First-principles data

[rev-vdW-DF2] (101) surface of α-cristobalite SiO₂ with 4.9 Q³ silanols/nm², band of the O-H stretch of weakly hydrogen-bonded OH bonded to Hf and Si (one mode per cell) at the reacting site after the step O-HfI3* + H2S → O-HfI2(SH)* + HI (earlier: HfI4 binds at O-H and loses I as HI), 1.6 nm² cell (remark: such values missed their lab check in r2SCAN+rVV10; the product may have lower forms): harmonic normal-mode frequency = 3461 cm⁻¹